At the LAK on r²SCAN geometries level, an O atom (bonded to 2 Ga and 1 Zn; 2.77 Å from the defect) at an O vacancy holding one H (charge +1; as H on metal; the missing O was bonded to 3 Ga; nearest metals Ga at 1.8 Å, Ga at 1.9 Å, Ga at 2.9 Å, Ga at 3.5 Å and Zn at 3.5 Å) in amorphous gallium zinc oxide with an atomic Ga:Zn ratio of 2:1 (remark: such values missed their lab check; a learned potential made the glass) shows an oxygen-17 quadrupolar coupling C_Q of 4.51 MHz.
According to HSE06 on r²SCAN geometries, an O atom (of a hydroxyl; neighbours In at 2.11 Å (which has 5 O), In at 2.12 Å (6 O); H at 0.973 Å; 0.97 Å from the defect) at interstitial H (charge +1; as a hydroxyl; nearest metals In at 2.7 Å, In at 2.7 Å, In at 2.8 Å, Ga at 3.0 Å and Ga at 3.4 Å) in amorphous indium gallium oxide with an atomic In:Ga ratio of 1:1 (remark: such values missed their lab check; a learned potential made the glass; the sign means little, as η is near 1) has an oxygen-17 quadrupolar coupling C_Q of -5.69 MHz and a ηQ of 0.96.